{"formula": "amorphous In-Ga oxide (In:Ga = 1:2)", "case": "In atom (bonded to 6 O; to 5 O without the defect; 3.20 Å from the defect) at an O vacancy (charge +2; the missing O was bonded to 2 In and 1 Ga; nearest metals Ga at 2.0 Å, In at 2.1 Å, In at 2.5 Å, In at 3.0 Å and In at 3.2 Å)", "xc": "r²SCAN", "remark": "such values missed their lab check, which had only other elements; a learned potential made the glass", "quadrupole coupling C_Q of ¹¹⁵In [MHz]": 179, "field-gradient asymmetry η": 0.54}
{"formula": "amorphous In-Ga-Zn oxide (In:Ga:Zn = 3:1:1)", "case": "In atom (bonded to 5 O; 3.43 Å from the defect) at an O vacancy holding one H (charge -1; as H on metal; the missing O was bonded to 2 In and 1 Ga; nearest metals In at 2.0 Å, Ga at 2.2 Å, In at 2.3 Å, In at 3.4 Å and Ga at 3.6 Å)", "xc": "HSE06 on r2SCAN geometries", "remark": "such values missed their lab check, which had only other elements; a learned potential made the glass; metals trap two of the electrons, and in HSE06 such forms are almost never as stable as charge +1", "quadrupole coupling C_Q of ¹¹⁵In [MHz]": 235}